At the optB88-vdW on rev-vdW-DF2 geometries level, an ordered monolayer of the alcohol C4H10O (R-OH → RO* + ½ H2, R = butyl) on adsorbate-free Ag(111) surface (areal density 4.63 nm⁻², 1-molecule supercell) (remark: not checked against measurements) shows a monolayer formation energy per molecule from the uncoated substrate and the vapor (negative values favorable) of -0.23 eV. According to harmonic transition-state theory on optB88-vdW//rev-vdW-DF2, the reaction Al(CH3)2Cl* → Al(CH3)2* + Cl* on Al/Cu-terminated η2-CuAl(001) (axes b < c < a) (remark: the same calculation in rev-vdW-DF2 missed its lab check on barriers) has a log10 k_f(200 °C) in s⁻¹ of 8.6, a log10 k_f(300 °C) in s⁻¹ of 9.4, a log10 k_f(400 °C) in s⁻¹ of 10.0, a common logarithm of the rate constant of the back reaction in s⁻¹ per site, at 300 °C and unit coverages of 10.1 and a base-10 logarithm of the reactive sticking coefficient at 300 °C of 0.0. At the DFT (PBEsol) level, the band of the antisymmetric Ge-H stretch of GeH3 bonded to Si (4 modes per cell) at the reacting site after the step Ge2H6(g) → GeH3* + GeH3* (at an adatom and the nearest rest atom (bare Si and bare Si)) on clean Si(111)-2×2 with adatoms (simulation cell of 1.5 nm²) (remark: the product may have lower forms) shows a harmonic freq. (intensity-weighted avg.) of 2079 cm-1. At the HSE06 ΔSCF on r2SCAN+rVV10 geometries level, a surface In atom (bonded to 5 O, and to O of the adsorbate; 1.5 Å below the adsorbate-free surface's top heavy atom; one of 2 alike) beside reacted HCOOH (split into CHO2 (on In) and H (on O)) on surface-fluorinated bixbyite In2O3(111) (3.4 F_br/nm²) (surface coverage 0.56 nm⁻²) (remark: its lab check passed, but had no case like this; its calibration, in a metal, may not carry over; other products may be lower) shows an In 3d5/2 binding energy (referenced to the vacuum level of the adsorbate-free surface, calibrated to one measured line) of 450.20 eV. According to HISS, V_O–F complex near the a-HfO2/a-Al2O3 interface (at a depth of 0.1 Å in amorphous Al2O3 from interface 1) (remark: one site in one model; the defect moves or rebonds away from this site; a lower structure may be missing; includes a wider rearrangement of the stack; not checked against measurements) has a binding energy of F relative to a free F atom (positive if bound), Fermi level at the VBM of amorphous HfO2 of 0.84 eV and an energy released on binding a free F atom, with the Fermi level at mid-gap of amorphous HfO2 of 4.02 eV. At the r2SCAN+rVV10//rev-vdW-DF2 level, SiH3SiH* dissociation into SiH3* + SiH* on ScSi(010) with a mixed Sc/Si termination (c < a < b) (remark: the same calculation in rev-vdW-DF2 missed its lab check; the saddle has no imaginary mode on a rigid slab) shows a forward activation barrier from the adsorbed reactant of 0.32 eV. At the optB86b-vdW on r2SCAN geometries level, Mg migration by the vacancy mechanism in NbAl3 in I4/mmm (on Al's site, paired with a vacancy of Al) (remark: the same calculation in r2SCAN missed its lab check) shows an activation energy of diffusion at a fixed vacancy concentration of 0.98 eV. At the DD-r2SCAN level, B on Si's site next to a vacancy of Si in zinc-blende SiGe in F-43m (an ordered alloy, net spin 1 μB at charge -2 and 0 μB at charge -3) (remark: the spin is unsure; the same atoms are lower as another defect; a lower electronic state was found; the pair isn't bound at some charges; such values missed their lab check) shows a vertical optical transition energy for electron ionization at q = -3 of 0.21 eV and a vertical optical emission energy, defect to valence band, charge -3 before capture of 0.88 eV. At the rev-vdW-DF2 level, outward hydrogen transport at the (111)-oriented molybdenum surface (1.9 H atoms/nm², from the lowest-energy site at a depth of 2.15–4.3 Å to the lowest-energy site within 2.15 Å below the surface) (remark: this method missed its lab check) shows an overall classical barrier height (ZPE excluded) of 0.25 eV, a ΔZPE‡ of -0.04 eV and a pre-exponential factor at 300 °C of 1.1e+13 s⁻¹. At the rev-vdW-DF2 level, the dissociation of Si3H8* into SiH3SiH2SiH2* and H* on the Si-terminated C54 TiSi2(111) surface precovered with 5.9 I atoms/nm² (A = 1.36 nm²) (remark: this method missed its lab check on clean surfaces' barriers; it may split as it lands; the layer has a lower arrangement that the search missed; the layer rearranges into a higher form than its reference, and a lower one may exist) shows a forward activation barrier from the adsorbed reactant of 0.64 eV. At the DLPNO-CCSD(T)/CBS//B3LYP-D4 plus ωB97M-V/SMD solvation with no outer waters and a literature proton hydration energy level, the aqueous reduction half-cell reaction [PtCl2(OH)2(H2O)2] + 2 e⁻ ⇌ [PtCl2(OH)2]²⁻ + 2 H2O (remark: the same calculation in ωB97M-V/SMD missed its lab check; the method's mean absolute error on like measurements is 0.29 V) shows a standard potential E° vs. SHE of 0.69 V. According to DD-r2SCAN + one-dimensional multiphonon theory with HSE06 coupling, the In_Ga–H_i complex in gallium mononitride (M_tot = 1 μ_B at q = 0, M_tot = 0 μ_B at q = -1, metastable state at q = 0) (remark: one charge is never the lowest (negative U); the pair isn't bound at some charges; other routes probably dominate; such values missed their lab check badly, and real capture can be far faster) has a hole capture cross section by direct multiphonon emission at 300 K for the defect in charge state -1 of 4.7e-21 cm². According to r2SCAN meta-GGA, Ta_i in β-trisilicon tetranitride in P6_3/m (total magnetization (μB): 3 for q = +2, 2 for q = +1) (remark: such barriers missed their lab check, and real ones can be far lower) has a Marcus electron-capture barrier, q = +2 of 1.42 eV, a classical hole-capture energy barrier from the crossing of the configuration-coordinate curves, initial charge +1 of 1.09 eV and a ΔE_b for h⁺ capture (Marcus), initial charge state +1 of 1.37 eV. At the r2SCAN meta-GGA level, Ca diffusion via vacancies in nickel disilicide in Fm-3m (replacing silicon, with a silicon-site vacancy as its partner) (remark: this method missed its lab check) shows an activation energy of diffusion at a fixed vacancy concentration of 0.77 eV. According to r2SCAN+rVV10, the reaction Hf(NMe2)2* + F* + HNMe2(g) → Hf(NMe2)3* + HF(g) at a top Hf atom (originally bonded to 6 F) on HfF4 (-111) (cell area 1.78 nm²) (remark: not checked against measurements; a state may be metastable) has a ΔE_uptake of the ligand of 1.12 eV. At the r2SCAN on HSE06 geometries level, the Si_Ge–Y_Ge complex in hexagonal germanium(IV) oxide (charge 0, spin 1/2, about C1 symmetry, nucleus: Ge with 4 O at 1.73 to 1.80 Å, 1.8 Å from the atom with the most spin) (remark: a lower, rearranged state exists; the isotropic part lacks core polarization) shows a ⁷³Ge isotropic HF parameter a of 20.0 MHz and an anisotropic ⁷³Ge hyperfine coupling constant b (A∥ = a + 2b) of 0.45 MHz. At the RPBE level, S_i in cobalt metal in P6_3/mmc (ferromagnetic, energetically preferred site, S with 7 Co neighbors) (remark: rough, from a coarse k-mesh) shows a relaxation volume of 17.7 Å³. According to r2SCAN+rVV10, the band of the rock of CH3 bonded to Si (the highest in wavenumber of 3 such; one mode per cell) at the reacting site after the step SiMe3* → SiMe2* + Me* (earlier: SiMe3(NMe2) dissociates at its bond to NMe2) on bare iridium (111) substrate (simulation cell of 1.0 nm²) (remark: such values missed their lab check in r2SCAN+rVV10; the product may have lower forms) has a harmonic vibrational frequency of 850 cm-1 and a harmonic vibrational frequency upon H-to-D isotopic substitution of 697 cm-1. At the PBEsol on r2SCAN+rVV10 geometries level, O on an interstitial site at the 180° domain boundary on (100) in polar orthorhombic Hf0.5Zr0.5O2 (Pca2₁) (tetragonal-reversed, polar-in-register wall, cations layered in alternating planes along c, charge -2, position (0, 0, 0.5) of the non-polar parent unit cell, one defect every 51 Å² of wall, wall advancing by O crossing the cation plane) (remark: not checked against measurements) shows a DW migration barrier, defect-free, same wall area of 0.116 eV. According to HSE06+rVV10 on r2SCAN+rVV10 geometries, one Mg atom on suspended single-layer 1H-MoTe2 with one O substituting for Te on the upper side (at its adsorption site for approach from above, sheet supercell of 63 atoms) has a highest occupied eigenvalue aligned to the electrostatic vacuum potential on the atom's side of -4.53 eV and an E_LUMO vs. vacuum level on the side with the atom of -3.85 eV. At the rev-vdW-DF2//r2SCAN+rVV10 level, the reaction Hf* + F* + CH4(g) → Hf(CH3)* + HF(g) at a top Hf atom (originally bonded to 6 F) on HfF4 (-111) (cell area 1.78 nm²) (remark: not checked against measurements) shows a ΔE_uptake of the ligand of 2.36 eV. At the PBEsol ΔSCF on HSE06 geometries level, an O atom (bonded to 1 Si at 1.62 Å and 1 Hf at 2.11 Å with an angle of 100°; 4.8 Å from the defect's centre; 0.8 Å into the amorphous SiO2 from the interface) at an O vacancy with 2 La in place of Hf and Zr beside it (charge -2; 0.8 Å into the orthorhombic Hf0.5Zr0.5O2 from the interface) in a stack of orthorhombic-phase (100) Hf0.5Zr0.5O2 on top of a-SiO2 (remark: atoms' shifts narrowly missed their lab check; one small model of the interface; the alloy is an ordered stand-in; includes this model's interface dipole) shows an O 1s core-level binding-energy shift relative to the mean line inside the defect-free orthorhombic Hf0.5Zr0.5O2 of -0.25 eV, an initial-state ΔE_B of O 1s relative to the mean line in orthorhombic Hf0.5Zr0.5O2 without the defect of -0.87 eV and a screening part of the O 1s XPS chemical shift, measured from the mean line position within the orthorhombic Hf0.5Zr0.5O2 with the defect absent of 0.62 eV. According to rev-vdW-DF2, HCOOH(ads) on Rh(211) with an initial EtCp coverage of 1.7 per nm² (A = 1.78 nm²) has an adsorbate net charge from Bader charge analysis of -0.06 e, an adsorbate-induced work function change of -0.17 eV and a harmonic ν_max of the adsorbate of 2992 cm-1. At the TASK level, a complex of one oxygen vacancy and 2 hydrogen atoms near the interface between HfO2/SiO2 and Si0.75Ge0.25(001) strained to the Si lattice (distance to interface 1: 1.3 Å, in the a-SiO2 that adjoins the (001)-oriented top surface of Si0.75Ge0.25 there) (remark: one site in one model; shallow levels aren't counted) shows a stable charge state q for E_F anywhere in the Si0.75Ge0.25 band gap of 0.00 e.